DFT results

Q: What does DFT (PBEsol) give for the (112̄0) KLuO₂ surface in R3̄m (10.1 Å film)?
A: The computed band gap is 2.24 eV.

Q: What does HSE06 hybrid DFT give for a neutral As-on-Se antisite defect (site 3 of 4) in AgTl₂AsSe₄ in P1 (32-atom cell)?
A: The computed widest gap in the density of states around EF is 0.774 eV, the computed HOMO-LUMO energy gap ΔEHL is 0.453 eV, the total magnetization of the cell is 1 μB and the largest single-site spin moment (m_max) is 0.237 μB.

Q: What does v2-sregTM give for the (001) surface of V3W in Cmcm (8.5 Å film)?
A: The vacuum work function is 4.92 eV.

Q: What does SCAN+rVV10 give for a neutral vacant Y site (site 3 of 3) in yttrium(III) selenide in C2/m (30-atom cell, Y-rich) (remark: doubtful: it includes the strain energy of another functional's geometry)?
A: The E_form is 8.07 eV.

Q: What does HSE06 hybrid DFT give for an Ag dopant on an Y site in tetragonal yttrium disilicide (1 in 18)?
A: The electronic density of states near the Fermi level (within about 0.4 eV) is 0.338 states/eV per atom.

Q: What does DFT (PBEsol) give for a neutral vacant Pd site in Pt₅Pd₂Zn in C2/m (32-atom cell, from the pure elements)?
A: The E_form is 1.55 eV.

Task: estimate the DFT (PBEsol) result for a Co dopant on a Cu site (next to 2 Al, 6 Cu, 2 Nb and 2 Ta) in TaNbCu₃Al₃ in P4mm (1 in 12).
Answer: ΔE_sub -0.29 eV

Q: What does DFT (PBEsol) give for a Mn dopant on a Cu site in Ba₂ThCu₂S₅ in C2/m (1 in 6) (remark: doubtful: the moment doesn't fit the electron count, so bands are partly filled on this k-mesh)?
A: The total magnetization of the cell is 4.296 μB and the largest single-site spin moment (m_max) is 3.529 μB.

Task: estimate the r2SCAN meta-GGA result for the (110) CdZnTe₂ surface in Pmc2₁ (11.5 Å film).
Answer: ionization potential (IP) 5.48 eV

Q: What does r2SCAN+D3(BJ)-ATM give for an Au dopant on a Zn site (site 2 of 4) in HgZn₂SeTe₂ in P3m1 (1 in 12) (remark: doubtful: the moment doesn't fit the electron count, so bands are partly filled on this k-mesh)?
A: The computed HOMO-LUMO energy gap ΔEHL is 0.000 eV.

Task: estimate the r2SCAN+SOC result for the (100) HfRhSi surface in Pnma (12.9 Å film).
Answer: vacuum work function 3.01 eV

Q: What does MACE-MPA-0 (machine-learned potential) give for Sc₅RhAg₄ in P4/mmm?
A: The bulk modulus B0 is 76 GPa.